Calculated properties

compound & space group & functional & heat of formation [eV atom⁻¹] \\
\hline
LaH$_3$ & P6$_3$/mmc & HSE06 & -0.67 \\